First-principles data

Calculations on a Hg dopant on a Zr site in monoclinic ZrO2 (space group P2_1/c, no. 14) (charge -1, spin 1/2, about C1 symmetry, nucleus: Zr with 7 O at 2.01 to 2.33 Å, 4.67 Å from the atom with the most spin) with DD-PBE0 on HSE06 geometries (remark: this charge is never the stable one; the isotropic part is numerically unsure by about 3 MHz; the isotropic part lacks core polarization) yield a ⁹¹Zr isotropic hyperfine coupling constant of -15.6 MHz.